Calculated properties

HfO2(-111) (monoclinic, hydroxylated, 2.3 terminal OH nm⁻² + 2.3 bridging OH nm⁻²), surface Hf atom (bonded to 6 O, and to O of the adsorbate; 1.6 Å below the adsorbate-free surface's top heavy atom) beside the adsorbed product of the step O-Hf(MeCp)2(OMe)* + H2O → O-Hf(MeCp)2(OH)* + MeOH (earlier: Hf(MeCp)2Me(OMe) binds at O-H and loses Me as CH4), surface concentration Γ = 0.76 nm⁻²
functional: PBEsol ΔSCF on r2SCAN+rVV10 geometries
remark: its lab check passed, but had no case like this; the product may have lower forms; less sure for a transition metal in a compound
Hf 4f7/2 binding energy shift relative to the substrate peak: 0.13 eV

α-cristobalite SiO2(101) slab with single (Q3) silanols at a coverage of 4.9 nm⁻², Hf atom (in C2H7HfO3Zn; bonded to 3 O, and to 2 O of the surface) of the adsorbed product of the step Hf-O-H* + ZnEt2 → Hf-O-ZnEt* + C2H6 (earlier: HfCl4 binds at O-H and loses Cl as HCl, then H2O replaces the grafted group's Cl with OH, releasing HCl (three times)), surface concentration Γ = 0.61 nm⁻²
functional: PBEsol ΔSCF on r2SCAN+rVV10 geometries
remark: not checked against measurements; the product may have lower forms; less sure for a transition metal in a compound
Hf 4f7/2 binding energy shift relative to Hf bonded to 4 Cl in gas-phase HfCl4: -1.64 eV